Computed values

HSE06 run on orthorhombic CrPt5 intermetallic (No. 65), (010) surface plane, 11.7-Å-thick slab finished: work function = 5.39 eV